According to r2SCAN meta-GGA, a F-on-O substitution adjacent to a Sn-on-Si substitution (F(O)–Sn(Si)) in alpha-quartz SiO2 [No. 154] (in the q = +1 charge state) (remark: such values missed their lab check) has an initial-state Si 2p BE shift vs. pristine bulk (one atom, 3.4 Å from defect center) of 0.68 eV, an initial-state O 1s BE shift vs. pristine bulk (one atom, 3.4 Å from defect center) of 0.73 eV, an initial-state O 1s BE shift vs. pristine bulk (one atom, 3.5 Å from defect center) of 2.84 eV, an initial-state O 1s BE shift vs. pristine bulk (one atom, 3.7 Å from defect center) of 0.74 eV, an initial-state O 1s core-level binding-energy shift relative to the perfect crystal (single atom 4.1 Å from the defect center, lower value of the 2 inequivalent sites at that distance) of 0.75 eV and an initial-state O 1s core-level shift (CLS, binding-energy scale) from pristine bulk for one atom in the shell 4.1 Å from the defect center, higher in value of the shell's 2 site classes of 1.31 eV.
At the r2SCAN meta-GGA level, Bi on Si's site next to Ga on Si's site in diamond cubic Si [Fd-3m] (charge 0) (remark: such values missed their lab check; one k-point can split like atoms by about 0.3 eV; the frozen core may make Si's shifts 10 to 20% too large) shows a mean initial-state Si 2p binding energy shift of 3 atoms at 2.9 Å from the defect centre, relative to the pristine crystal of -0.34 eV, a mean initial-state Si 2p binding energy shift of 3 atoms at 3.3 Å from the defect centre, relative to the pristine crystal of 0.21 eV, a mean initial-state Si 2p binding energy shift of 5 atoms at 4.0 Å from the defect centre, relative to the pristine crystal of -0.03 eV and a mean initial-state Si 2p binding energy shift of 3 atoms at 4.7 Å from the defect centre, relative to the pristine crystal of -0.10 eV.